Within PBE+D3(BJ), the (110) face of 3C-SiC [F-43m] (4.6 Å film, hydrogen-capped) is found to have an electron affinity of 2.55 eV.

Within LDA, Pt on the Ir site (Pt<sub>Ir</sub>) in cubic Mo<sub>3</sub>Ir [Pm-3n] (12.5% Pt) is found to have a mean density of states in a window of roughly ±0.4 eV centred on E<sub>F</sub> of 1.097 states/eV per atom.

A freestanding sheet of orthorhombic W<sub>2</sub>SSe<sub>3</sub> [Pmn2<sub>1</sub>] (3 layers) was studied in r2SCAN+D3(BJ), where its calculated bandgap energy equals 1.04 eV.

A (110) surface slab of CsI (about 11 Å thick, with Rb for the outermost Cs) was studied in PBE, where its electron affinity equals 1.95 eV.